First-principles data

cubic ordered Ba₀.₂₅Sr₀.₇₅O (Pm3̄m, #221), under 4 GPa pressure | r2SCAN (remark: without LO-TO splitting) | highest Γ-point phonon frequency: 317 1/cm